Computed values

With GGA-PBEsol, we obtain for a Pd-on-Ni substitution (PdNi) in TiNiSi4 (R-3m, no. 166) (site fraction 1/4) a lattice constant a of 3.662 Å, a lattice constant c of 22.95 Å, a mean distance from the doped site to its 8 nearest neighbours of 2.438 Å and a change in volume per atom of 2.456 %.

With PBE+D3(BJ), we obtain for a Sb-on-Sn substitution (SbSn) in 1T-SnS2 (site fraction 1/9) a lattice constant a of 3.672 Å, a lattice constant c of 5.788 Å, a mean distance from the doped site to its 6 nearest neighbours of 2.632 Å and a change in volume per atom of 0.076 %.